Simulation summary

r²SCAN+U predicts that F$_5$O$_7$V$_4$ in P1 has a theoretical E$_{gap}$ of 1.41 eV.
DFT-r2SCAN gives Al$_2$Cu$_2$NiPdZr$_2$ in P$\bar{4}$m2 an average volume per atom of 15.1 A^3/atom.
DFT-r2SCAN gives Ta5MoMn4 in P4/mmm an ε$_2$ at 0.5 eV excluding the intraband (Drude) term of 25, an ε$_2$ at 0.75 eV excluding the intraband (Drude) term of 22, an ε$_2$ at 1 eV excluding the intraband (Drude) term of 19, an ε$_2$ at 1.25 eV excluding the intraband (Drude) term of 25, an ε$_2$ at 1.5 eV excluding the intraband (Drude) term of 29 and an ε$_2$ at 2 eV excluding the intraband (Drude) term of 36.
r²SCAN+U gives YCo$_2$CmO$_6$ in Pmc2$_1$ an electron effective mass along [100] of 0.67 mₑ, a conduction-band effective mass along b of 2.0 mₑ and an electron effective mass along the c axis of 2.1 mₑ.